DFT results

compound & case & method & remark & segregation energy from substitutional solution in bulk copper (negative when the solute is bound) [eV] \\
\hline
lead impurity at the CSL Σ5 (310)[001] symmetric tilt boundary in fcc copper & substituting for Cu 1.6 Å from the boundary plane, one solute atom per 0.81 nm² & DFT (r2SCAN) & this method missed its lab check & -0.58 \\